Simulation summary

* amorphous Fe72B23Al5 alloy: r2SCAN meta-GGA (remark: a learned potential made the glass) harmonic heat capacity at 500 K 0.530 J g⁻¹ K⁻¹, harmonic heat capacity at 600 K 0.540 J g⁻¹ K⁻¹
* a-Ge34Sb15Te51: r2SCAN+rVV10 (remark: a learned potential made the glass) harmonic heat capacity at 500 K 0.228 J g⁻¹ K⁻¹, harmonic heat capacity at 600 K 0.229 J g⁻¹ K⁻¹
* amorphous 62.6In2O3-29.3SnO2-8.1ZrO2 (mol%): r2SCAN+rVV10 (remark: a learned potential made the glass) harmonic heat capacity at 100 K 0.164 J g⁻¹ K⁻¹, harmonic heat capacity at 150 K 0.239 J g⁻¹ K⁻¹, harmonic heat capacity at 200 K 0.296 J g⁻¹ K⁻¹, harmonic heat capacity at 250 K 0.337 J g⁻¹ K⁻¹, harmonic heat capacity at 300 K 0.366 J g⁻¹ K⁻¹, harmonic heat capacity at 400 K 0.403 J g⁻¹ K⁻¹
* amorphous 54ZrO2-38HfO2-8BaO (mol%): r2SCAN+rVV10 (remark: a learned potential made the glass) harmonic heat capacity at 500 K 0.412 J g⁻¹ K⁻¹, harmonic heat capacity at 600 K 0.425 J g⁻¹ K⁻¹
* amorphous Ni66Hf28Si6: r2SCAN meta-GGA (remark: a learned potential made the glass) harmonic heat capacity at 500 K 0.269 J g⁻¹ K⁻¹, harmonic heat capacity at 600 K 0.271 J g⁻¹ K⁻¹
* amorphous Ta78Si22 oxide: r2SCAN+rVV10 (remark: a learned potential made the glass) harmonic heat capacity at 100 K 0.137 J g⁻¹ K⁻¹, harmonic heat capacity at 150 K 0.201 J g⁻¹ K⁻¹, harmonic heat capacity at 200 K 0.252 J g⁻¹ K⁻¹, harmonic heat capacity at 250 K 0.292 J g⁻¹ K⁻¹, harmonic heat capacity at 300 K 0.322 J g⁻¹ K⁻¹, harmonic heat capacity at 400 K 0.365 J g⁻¹ K⁻¹
* amorphous 78Al2O3-22P2O5 (mol%): r2SCAN+rVV10 (remark: a learned potential made the glass) harmonic heat capacity at 500 K 0.991 J g⁻¹ K⁻¹, harmonic heat capacity at 600 K 1.05 J g⁻¹ K⁻¹
* amorphous 71TiO2-29Bi2O3 (mol%): r2SCAN+rVV10 (remark: a learned potential made the glass) harmonic heat capacity at 500 K 0.420 J g⁻¹ K⁻¹, harmonic heat capacity at 600 K 0.433 J g⁻¹ K⁻¹
* amorphous 57ZnO·43SnO2: r2SCAN+rVV10 (remark: a learned potential made the glass) harmonic heat capacity at 500 K 0.493 J g⁻¹ K⁻¹, harmonic heat capacity at 600 K 0.508 J g⁻¹ K⁻¹
* a-Ge26Sb17Se57: r2SCAN+rVV10 (remark: a learned potential made the glass) harmonic heat capacity at 500 K 0.290 J g⁻¹ K⁻¹, harmonic heat capacity at 600 K 0.291 J g⁻¹ K⁻¹
* a-Ga24Sb18Se58: r2SCAN+rVV10 (remark: a learned potential made the glass) harmonic heat capacity at 500 K 0.290 J g⁻¹ K⁻¹, harmonic heat capacity at 600 K 0.292 J g⁻¹ K⁻¹
* amorphous 75Al2O3-25Sc2O3 (mol%): r2SCAN+rVV10 (remark: a learned potential made the glass) harmonic heat capacity at 500 K 0.951 J g⁻¹ K⁻¹, harmonic heat capacity at 600 K 0.997 J g⁻¹ K⁻¹
* amorphous 50.5Al2O3-29.7Lu2O3-19.8SiO2 (mol%): r2SCAN+rVV10 (remark: a learned potential made the glass) harmonic heat capacity at 100 K 0.163 J g⁻¹ K⁻¹, harmonic heat capacity at 150 K 0.252 J g⁻¹ K⁻¹, harmonic heat capacity at 200 K 0.327 J g⁻¹ K⁻¹, harmonic heat capacity at 250 K 0.387 J g⁻¹ K⁻¹, harmonic heat capacity at 300 K 0.434 J g⁻¹ K⁻¹, harmonic heat capacity at 400 K 0.499 J g⁻¹ K⁻¹
* amorphous Ge18Se50Te32: r2SCAN+rVV10 (remark: a learned potential made the glass) harmonic heat capacity at 500 K 0.263 J g⁻¹ K⁻¹, harmonic heat capacity at 600 K 0.264 J g⁻¹ K⁻¹
* amorphous Co56Fe22Nb17B5 alloy: r2SCAN meta-GGA (remark: a learned potential made the glass) harmonic heat capacity at 500 K 0.391 J g⁻¹ K⁻¹, harmonic heat capacity at 600 K 0.395 J g⁻¹ K⁻¹
* a-Ge32Sb15Se28Te25: r2SCAN+rVV10 (remark: a learned potential made the glass) harmonic heat capacity at 100 K 0.199 J g⁻¹ K⁻¹, harmonic heat capacity at 150 K 0.228 J g⁻¹ K⁻¹, harmonic heat capacity at 200 K 0.241 J g⁻¹ K⁻¹, harmonic heat capacity at 250 K 0.248 J g⁻¹ K⁻¹, harmonic heat capacity at 300 K 0.252 J g⁻¹ K⁻¹, harmonic heat capacity at 400 K 0.256 J g⁻¹ K⁻¹
* amorphous 55Ta2O5-7.8GeO2-37.2TeO2 (mol%): r2SCAN+rVV10 (remark: a learned potential made the glass) harmonic heat capacity at 100 K 0.138 J g⁻¹ K⁻¹, harmonic heat capacity at 150 K 0.199 J g⁻¹ K⁻¹, harmonic heat capacity at 200 K 0.247 J g⁻¹ K⁻¹, harmonic heat capacity at 250 K 0.284 J g⁻¹ K⁻¹, harmonic heat capacity at 300 K 0.311 J g⁻¹ K⁻¹, harmonic heat capacity at 400 K 0.347 J g⁻¹ K⁻¹
* amorphous Ta77Y23 oxide: r2SCAN+rVV10 (remark: a learned potential made the glass) harmonic heat capacity at 100 K 0.135 J g⁻¹ K⁻¹, harmonic heat capacity at 150 K 0.198 J g⁻¹ K⁻¹, harmonic heat capacity at 200 K 0.247 J g⁻¹ K⁻¹, harmonic heat capacity at 250 K 0.283 J g⁻¹ K⁻¹, harmonic heat capacity at 300 K 0.311 J g⁻¹ K⁻¹, harmonic heat capacity at 400 K 0.347 J g⁻¹ K⁻¹
* a-Ga20Ge18S62: r2SCAN+rVV10 (remark: a learned potential made the glass) harmonic heat capacity at 500 K 0.509 J g⁻¹ K⁻¹, harmonic heat capacity at 600 K 0.516 J g⁻¹ K⁻¹
* amorphous Fe70B15Cr15: r2SCAN meta-GGA (remark: a learned potential made the glass) harmonic heat capacity at 100 K 0.240 J g⁻¹ K⁻¹, harmonic heat capacity at 150 K 0.339 J g⁻¹ K⁻¹, harmonic heat capacity at 200 K 0.395 J g⁻¹ K⁻¹, harmonic heat capacity at 250 K 0.429 J g⁻¹ K⁻¹, harmonic heat capacity at 300 K 0.450 J g⁻¹ K⁻¹, harmonic heat capacity at 400 K 0.475 J g⁻¹ K⁻¹
* amorphous Hf45Si34Al11Y10 oxide: r2SCAN+rVV10 (remark: a learned potential made the glass) harmonic heat capacity at 500 K 0.464 J g⁻¹ K⁻¹, harmonic heat capacity at 600 K 0.486 J g⁻¹ K⁻¹
* a-Si34Ge26Te40: r2SCAN+rVV10 (remark: a learned potential made the glass) harmonic heat capacity at 100 K 0.192 J g⁻¹ K⁻¹, harmonic heat capacity at 150 K 0.236 J g⁻¹ K⁻¹, harmonic heat capacity at 200 K 0.262 J g⁻¹ K⁻¹, harmonic heat capacity at 250 K 0.277 J g⁻¹ K⁻¹, harmonic heat capacity at 300 K 0.287 J g⁻¹ K⁻¹, harmonic heat capacity at 400 K 0.298 J g⁻¹ K⁻¹
* amorphous Ge28Si24As8Se40: r2SCAN+rVV10 (remark: a learned potential made the glass) harmonic heat capacity at 100 K 0.226 J g⁻¹ K⁻¹, harmonic heat capacity at 150 K 0.284 J g⁻¹ K⁻¹, harmonic heat capacity at 200 K 0.318 J g⁻¹ K⁻¹, harmonic heat capacity at 250 K 0.338 J g⁻¹ K⁻¹, harmonic heat capacity at 300 K 0.351 J g⁻¹ K⁻¹, harmonic heat capacity at 400 K 0.365 J g⁻¹ K⁻¹
* amorphous C70Si19H11 at 2.460 g/cm³: r2SCAN+rVV10 (remark: a learned potential made the glass) harmonic heat capacity at 100 K 0.168 J g⁻¹ K⁻¹, harmonic heat capacity at 150 K 0.328 J g⁻¹ K⁻¹, harmonic heat capacity at 200 K 0.489 J g⁻¹ K⁻¹, harmonic heat capacity at 250 K 0.640 J g⁻¹ K⁻¹, harmonic heat capacity at 300 K 0.777 J g⁻¹ K⁻¹, harmonic heat capacity at 400 K 1.00 J g⁻¹ K⁻¹
* a-Ge26Se61S13: r2SCAN+rVV10 (remark: a learned potential made the glass) harmonic heat capacity at 500 K 0.341 J g⁻¹ K⁻¹, harmonic heat capacity at 600 K 0.344 J g⁻¹ K⁻¹
* a-Si58C42 (2.481 g/cm3): r2SCAN+rVV10 (remark: a learned potential made the glass) harmonic heat capacity at 100 K 0.198 J g⁻¹ K⁻¹, harmonic heat capacity at 150 K 0.377 J g⁻¹ K⁻¹, harmonic heat capacity at 200 K 0.534 J g⁻¹ K⁻¹, harmonic heat capacity at 250 K 0.662 J g⁻¹ K⁻¹, harmonic heat capacity at 300 K 0.762 J g⁻¹ K⁻¹, harmonic heat capacity at 400 K 0.898 J g⁻¹ K⁻¹
* amorphous 58B2O3-42Al2O3 (mol%): r2SCAN+rVV10 (remark: a learned potential made the glass) harmonic heat capacity at 100 K 0.289 J g⁻¹ K⁻¹, harmonic heat capacity at 150 K 0.457 J g⁻¹ K⁻¹, harmonic heat capacity at 200 K 0.606 J g⁻¹ K⁻¹, harmonic heat capacity at 250 K 0.735 J g⁻¹ K⁻¹, harmonic heat capacity at 300 K 0.844 J g⁻¹ K⁻¹, harmonic heat capacity at 400 K 1.01 J g⁻¹ K⁻¹
* amorphous 41.9SnO2-16.3In2O3-20.9ZnO-20.9ZrO2 (mol%): r2SCAN+rVV10 (remark: a learned potential made the glass) harmonic heat capacity at 500 K 0.464 J g⁻¹ K⁻¹, harmonic heat capacity at 600 K 0.478 J g⁻¹ K⁻¹
* a-Ge37Sb14Te39Se10: r2SCAN+rVV10 (remark: a learned potential made the glass) harmonic heat capacity at 500 K 0.243 J g⁻¹ K⁻¹, harmonic heat capacity at 600 K 0.244 J g⁻¹ K⁻¹
* amorphous 69ZnO-26HfO2-5SiO2 (mol%): r2SCAN+rVV10 (remark: a learned potential made the glass) harmonic heat capacity at 100 K 0.186 J g⁻¹ K⁻¹, harmonic heat capacity at 150 K 0.263 J g⁻¹ K⁻¹, harmonic heat capacity at 200 K 0.321 J g⁻¹ K⁻¹, harmonic heat capacity at 250 K 0.364 J g⁻¹ K⁻¹, harmonic heat capacity at 300 K 0.395 J g⁻¹ K⁻¹, harmonic heat capacity at 400 K 0.434 J g⁻¹ K⁻¹
* a-Si58N42 (2.467 g/cm3): r2SCAN+rVV10 (remark: a learned potential made the glass) harmonic heat capacity at 500 K 0.926 J g⁻¹ K⁻¹, harmonic heat capacity at 600 K 0.977 J g⁻¹ K⁻¹
* amorphous 88.3SnO2·7.3Ga2O3·4.5In2O3: r2SCAN+rVV10 (remark: a learned potential made the glass) harmonic heat capacity at 100 K 0.157 J g⁻¹ K⁻¹, harmonic heat capacity at 150 K 0.237 J g⁻¹ K⁻¹, harmonic heat capacity at 200 K 0.299 J g⁻¹ K⁻¹, harmonic heat capacity at 250 K 0.347 J g⁻¹ K⁻¹, harmonic heat capacity at 300 K 0.382 J g⁻¹ K⁻¹, harmonic heat capacity at 400 K 0.426 J g⁻¹ K⁻¹